DFT results

Crystal  Space group  System  Functional  Remark  Result
AlN  -  Be replacing Al next to Ca replacing Al (Be_Al–Ca_Al), charge -1, spin 1/2, about C1 symmetry, nucleus: N with 1 Be at 1.80 Å and 3 Al at 1.88 to 1.89 Å, 2.62 Å from the atom with the most spin  r2SCAN on HSE06 geometries  -  quadrupole coupling eQVzz/h of ¹⁴N 0.63 MHz; net spin on the atom (in its Voronoi cell) 0.120 electrons
wurtzite GaN  P63mc  Be on Ga's site next to Ca on Ga's site, charge -1, spin 1/2, about C1 symmetry, nucleus: N with 1 Be at 1.79 Å and 3 Ga at 1.94 to 1.95 Å, 2.65 Å from the atom with the most spin  r2SCAN on HSE06 geometries  -  quadrupole coupling eQVzz/h of ¹⁴N -0.79 MHz; net spin on the atom (in its Voronoi cell) 0.104 electrons
cubic BN  F-43m, no. 216  Si replacing B next to a vacancy on the N sublattice (Si_B–V_N), charge 0, spin 1, about C3v symmetry, nucleus: N with 4 B at 1.56 to 1.58 Å, 3.39 Å from the atom with the most spin, mean of 3 alike  HSE  the sign means little, as η is near 1  quadrupole coupling eQVzz/h of ¹⁴N 0.29 MHz; field-gradient asymmetry η 0.95